Computed values

BaNb₂O₈Sr₂ in R3m by DFT-r2SCAN => volume 16 Å³ per atom
Pd₂Si₂Zr in Cmc2₁ by PET-OMAD-S (machine-learned potential) => volume 16 Å³ per atom
spinel Ga₂O₄Zn in Fd-3m, Hf_Zn, with 25% hafnium by LDA (VWN) => calculated widest gap near the Fermi level 2.155 eV, calculated gap between filled and empty levels 0.000 eV
B2 AlCo in Pm-3m by optB88-vdW => density of states within about 0.4 eV of the Fermi level 0.494 states/eV per atom
tetragonal spinel Cu₂GeO₄, Ni_Cu, 1-in-8 replacement by DFT (LDA) (remark: not the ground state; doubtful: the run may have ended in a false, metastable or unconverged electronic or spin state) => calculated gap between filled and empty levels 0.000 eV
AlPtY₂ in P4/mmm by r2SCAN+D3(BJ)+SOC => volume 22 Å³ per atom
BiGe₂Sb₃Te₈ in Pm, 2D form, number of layers: 1 by rev-vdW-DF2 (remark: doubtful) => ionization potential 5.3 eV
Cu₃Ni₈ in C2/m by DFT-HSE06 => net moment 0.6 μB per atom
Rb2Te5 in C2/m, (110) surface, 13.5 Å film by rMS-RPBEl => electron affinity 2.5 eV
SrZnGa2 in Cmcm by DFT-HSE06 => calculated band gap 0.0 eV
Au₅Rh₃Ti in Imm2 by PET-OMat-S (machine-learned potential) => shear modulus (Hill average) 48.67 GPa, Young's modulus (Hill average) 132.7 GPa, highest zone-centre vibration of the computed cell 218.6 cm⁻¹, energy of mixing from TiRh8 and TiAu8 in the I4/mmm structure 16.05 meV/atom, Poisson's ratio (Hill average) 0.363, longitudinal speed of sound in a polycrystal 3.863 km/s
Pd₇Ti in C2/m by DFT-r2SCAN => density of states within about 0.4 eV of the Fermi level 0.815 states/eV per atom
MgLa2O4 in Cmce, (110) surface, 7.5 Å film by v2-sregTM => ionization potential 4.7 eV
Al₂As₇Ga₆Sb in Pmm2, Se_As (site 3 of 4), 1-in-14 replacement by r2SCAN+rVV10+SOC => calculated widest gap near the Fermi level 0.732 eV, calculated gap between filled and empty levels 0.000 eV
Ca2CdO3 in P-3m1, (10-10) surface, 5.9 Å film by DFT-PBEsol => calculated smallest direct gap 1.668 eV
ScPt3Al2 in P63/mmc, neutral Sc-on-Al antisite, 48-atom cell by DFT-r2SCAN => density of states within about 0.4 eV of the Fermi level 0.268 states/eV per atom
MgSiSr in Pnma, (100) face, 3.9 Å thick layer by DFT-HSE06 => calculated band gap 0.0 eV
B₆Y in Pm-3m, Dy_Y, 1-in-8 replacement by PET-OMat-S (machine-learned potential) => substitution energy 0.1 eV
Se₂Ta in Cm, I_Se (site 1 of 2), 1-in-24 replacement by r2SCAN+D3(BJ) => lattice constant a 5.991 Å, lattice constant b 3.456 Å, lattice constant c 6.796 Å, mean distance from the doped site to its 3 nearest neighbours 2.861 Å, change in volume per atom 1.542 %
Ca₂Ge₂NiRu in P-4m2, Ge_Ca[0], calculated in a cell of 24 atoms by DFT-HSE06 => density of states within about 0.4 eV of the Fermi level 0.380 states/eV per atom
Pt₂Rh₅ in I4/mmm, (100) face, 6.7 Å thick layer by PET-OMat-S (machine-learned potential) => surface energy 2.2 J/m²
CTiV in I-4m2, (100) face, 4.1 Å thick layer by r2SCAN+rVV10 => surface energy 2.3 J/m²
S₆Y₅ in C2/m by DFT-HSE06 => calculated band gap 0.0 eV
GaOSc₃ in Cmcm by MACE-MPA-0 (machine-learned potential) => shear modulus (Hill average) 60.42 GPa, Young's modulus (Hill average) 149.6 GPa, highest zone-centre vibration of the computed cell 327.3 cm⁻¹, Poisson's ratio (Hill average) 0.238, longitudinal speed of sound in a polycrystal 6.369 km/s, transverse speed of sound in a polycrystal 3.735 km/s
CaIn₅Zn in P4/mmm, Pb_In (12-fold site), 1-in-20 replacement by optB88-vdW (remark: doubtful: it includes the strain energy of another functional's geometry) => substitution energy 0.0 eV
CdCu₂GeSSe₃ in Cm, (010) face, 12.0 Å thick layer by r2SCAN+D3(BJ) => surface energy 0.7 J/m²
B₄Ir₃Rh₃Sc₂ in P2/m by DFT-PBEsol => lattice constant a 5.318 Å, lattice constant b 3.053 Å, lattice constant c 9.274 Å
Al₃La₉N₂ in P-3m1 by DFT-r2SCAN => density of states within about 0.4 eV of the Fermi level 0.810 states/eV per atom
Ga₃Mg₃Pd₂Rh in P-62m, V_Mg[0], 27-atom simulation cell, with respect to the elemental phases by PET-OMAD-S (machine-learned potential) (remark: doubtful: it relaxed to a cell whose proportions differ from the given one's by over 8%) => defect formation energy 1.8 eV
As₃Bi₄ in R-3m, Mg_Bi (3-fold site), 1-in-16 replacement by DFT-r2SCAN => lattice constant a 4.165 Å, lattice constant c 38.55 Å, mean distance from the doped site to its 3 nearest neighbours 2.735 Å, change in volume per atom -1.433 %
ZrSe2 in Pca21 by LAK => hole mass (harmonic mean over directions) 0.347 m_e
In₃Mg₄ in Immm by DFT-r2SCAN => volume 23 Å³ per atom